Within r2SCAN+U, SrLa₃Ni₂O₈ (No. 38) is found to have a bulk-to-shear modulus ratio of 1.91, a vl of 6.24 km s⁻¹, a transverse speed of sound of 3.47 km s⁻¹, a mean sound speed of 3.86 km s⁻¹, a characteristic Debye temperature Θ of 486 K and a lower limit of lattice thermal conductivity of 1.3 W/mK.
V(BF₄)₂ (No. 12) was studied in r2SCAN+U+rVV10 shifted to the HSE06 gap, where its long-wavelength refractive index equals 1.40, its electronic part of the relative permittivity (εel) equals 1.95, its real refractive index (589 nm) equals 1.40, its long-wavelength birefringence equals 0.029, its 589 nm birefringence equals 0.029 and its reciprocal dispersive power equals 120.
YTeI (No. 59) was studied in r2SCAN+rVV10, where its shear modulus of elasticity equals 14.4 GPa, its Young's modulus of elasticity equals 35.3 GPa, its Poisson's ratio ν equals 0.23, its crystal density equals 4.99 g/cm³, its bulk modulus B equals 18.1 GPa and its universal elastic anisotropy index equals 2.1.
La2YSb3 (Immm) was studied in r2SCAN+rVV10, where its bulk modulus equals 60 GPa.
MnPd2Zn (Pmmm) was studied in r²SCAN (remark: metallic, and in good metals electrons carry most of the heat), where its bulk-to-shear modulus ratio equals 2.42, its vl equals 4.92 km s⁻¹, its transverse speed of sound equals 2.54 km s⁻¹, its mean sound speed equals 2.84 km s⁻¹, its characteristic Debye temperature Θ equals 348 K and its lower limit of lattice thermal conductivity equals 0.94 W/mK.
CsBaSb (No. 194) was studied in r2SCAN + SOC, where its r2SCAN+SOC band gap equals 0.82 eV.
FeSnF₆·6H₂O (No. 148) was studied in HSE06, where its calculated smallest valence-to-conduction band separation at the same k-point equals 2.62 eV and its calculated Eg^SOC equals 2.59 eV.
Tl₂BiScS₄ (No. 10) was studied in r2SCAN shifted to the HSE06 gap + SOC, where its refractive index along the b axis at 589 nm equals 3.75, its principal refractive index at 589 nm (50° from a) equals 4.10 and its refractive index (589 nm, 33° from c) equals 4.09.
Y₂ScB₆ (No. 55) was studied in r²SCAN, where its EFG Vzz (Sc) equals -2.31 ×10²¹ V/m², its asymmetry parameter η of the Sc EFG tensor equals 0.56, its size of the Sc NMR quadrupolar coupling CQ equals 12.3 MHz and its highest nuclear quadrupole resonance frequency of scandium equals 2.55 MHz.
Y₂RhGe₃ (No. 25) was studied in r²SCAN, where its absorptive part of the interband relative permittivity at 0.5 eV equals 56, its absorptive part of the interband relative permittivity at 0.75 eV equals 31, its absorptive part of the interband relative permittivity at 1 eV equals 30, its absorptive part of the interband relative permittivity at 1.25 eV equals 26, its absorptive part of the interband relative permittivity at 1.5 eV equals 24 and its absorptive part of the interband relative permittivity at 2 eV equals 19.
Yb₄O₄Se₃ (No. 12) was studied in r²SCAN, where its average volume per atom equals 18 Å³/atom.
NiPt₃Cu₄ (No. 71) was studied in r²SCAN, where its electron occupation of the 3d subshell per nickel atom equals 8.7, its Ni 3d-band center vs. EF (occupied states) equals -2.10 eV, its electron occupation of the 5d subshell per platinum atom equals 9.2, its Pt 5d-band center vs. EF (occupied states) equals -3.33 eV, its electron occupation of the 3d subshell per copper atom equals 9.8 and its Cu 3d-band center vs. EF (occupied states) equals -2.63 eV.